Computed values

DFT (PBEsol) run on Co3PtNi2 in I41/amd finished: net magnetic moment = 1.13 μB per atom
r2SCAN+rVV10 run on CrAl3 in I4/mmm (remark: not the ground state) finished: net magnetic moment = 0.65 μB per atom
r2SCAN meta-GGA run on RbTiSe2 in C2/c finished: net magnetic moment = 0.25 μB per atom
WC run on MgLa2CrO6 in R-3, -0.8% biaxial strain in the (0001) plane finished: net magnetic moment = 0.20 μB per atom